First-principles data

According to PET-OMat-S (machine-learned potential), PtCuGa4 [P4/mmm] (remark: without LO-TO splitting) has a highest zone-center phonon frequency of 196 cm⁻¹. According to r2SCAN, Ga2AlB2P5 [R3m] (remark: without LO-TO splitting) has a highest zone-center phonon frequency of 759 cm⁻¹. According to LDA, ZnBiI [Cmcm] (on the lattice of ZnSbI) (remark: without LO-TO splitting) has a highest zone-center phonon frequency of 213 cm⁻¹. According to r2SCAN, V4Ni [C2/m] ((001)-plane biaxial strain: -3%) (remark: without LO-TO splitting) has a highest zone-center phonon frequency of 293 cm⁻¹. At the HSE06 level, Sr2SnPbSi [Pm] (+2.4% biaxial strain in the (010) plane) (remark: without LO-TO splitting) shows a highest zone-center phonon frequency of 274 cm⁻¹. At the PBEsol level, yttrium(III) sulfide [P-3m1] (remark: without LO-TO splitting) shows a highest zone-center phonon frequency of 309 cm⁻¹. According to r2SCAN, HfPtNiZn [F-43m] (+2% biaxial strain in the (111) plane, other dimensions held) (remark: without LO-TO splitting) has a highest zone-center phonon frequency of 163 cm⁻¹. According to PET-OMat-S+D3(BJ) (machine-learned potential), Al3GaInN5 [Imm2] (remark: without LO-TO splitting) has a highest zone-center phonon frequency of 736 cm⁻¹.